La2Ga6AlB (P-3m1) / DFT-r2SCAN / calculated band gap 0.0 eV